Simulation summary

crystal  space group  case  functional  remark  ΔE_rel at q = +1, initial geometry q = 0 [eV]  Huang–Rhys factor in charge state +1, starting from the geometry of charge state 0
monoclinic hafnium(IV) oxide  P2_1/c  Sc dopant on a Hf site neighboring interstitial H (Sc_Hf–H_i), net magnetization 1 μB (q = +1), 0 μB (q = 0)  hybrid DFT (HSE06)  from an extrapolated curve; such values missed their lab check  1.01  33